Computed values

PBEsol+U predicts that the HNiOCl (010) surface (space group No. 160) (9.7 Å film) has a total magnetic moment per atom of 0.5 μ_B/atom.

PBEsol predicts that K2MnCl4Br2 (space group No. 139) has a total magnetic moment per atom of 0.3 μ_B/atom.

PBEsol+U+SOC predicts that the (001) surface of LaFeF6 (space group Fm-3m) (4.3 Å film) has a total magnetic moment per atom of 0.6 μ_B/atom.

PBEsol gives the (110) surface of Ti4NiZn (space group P4/mmm) (8.4 Å film) a total magnetic moment per atom of 0.2 μ_B/atom.

r2SCAN+D3(BJ) gives the V3C (100) surface (space group No. 59) (6.2 Å film) a total magnetic moment per atom of 0.2 μ_B/atom.

PBEsol gives a (10-10)-oriented film of Nb4V2C3 (about 9 Å thick ({11-20} on the underlying hexagonal axes), with W for the outermost Nb) a total magnetic moment per atom of 0.1 μ_B/atom.

r²SCAN gives ordered NpAs0.75P0.25 (space group No. 229) a total magnetic moment per atom of 2.0 μ_B/atom.

LDA gives the (110) surface of TaMn2Ge (space group Fm-3m) (10.4 Å film) a total magnetic moment per atom of 0.6 μ_B/atom.